Calculated properties

Formula, System, Method, Remark, Core-level Hf 4f7/2 binding-energy shift (relative to the substrate's own line) [eV]
bare m-HfO2(001) surface, "surface Hf atom (bonded to 5 O, and to N of the adsorbate; 0.6 Å below the adsorbate-free surface's top heavy atom; one of 2 alike) beside reacted Ta(NMe2)5 (split into C8H24N4Ta (on Hf and O) and C2H6N (on Hf)), coverage 0.95 × 10¹⁴ cm⁻²", PBEsol ΔSCF on r²SCAN+rVV10 geometries, "its lab check passed, but had no case like this; the surface is metastable, as it has a lower form; includes a rearrangement of the slab; other products may be lower; less sure for a transition metal in a compound", -0.44